First-principles data

C₁₄H₈F₆N₂ (space group P2₁/c) / r2SCAN+rVV10 / average QTAIM charge of C: 0.31 e / average QTAIM charge of H: 0.09 e / average QTAIM charge of N: -0.49 e / average QTAIM charge of F: -0.68 e
BaNiSb₂ (space group Cmcm) / r2SCAN+rVV10 / average QTAIM charge of Ba: 1.24 e / average QTAIM charge of Ni: -0.29 e / average QTAIM charge of Sb: -0.47 e
Rh4In3Al (space group P4/mmm) / r2SCAN / average QTAIM charge of Rh: -1.01 e / average QTAIM charge of In: 0.68 e / average QTAIM charge of Al: 2.00 e
AgAu₃In₄La₂ (space group P4̄m2) / r2SCAN / average QTAIM charge of La: 1.62 e / average QTAIM charge of Ag: -0.48 e / average QTAIM charge of Au: -1.24 e / average QTAIM charge of In: 0.24 e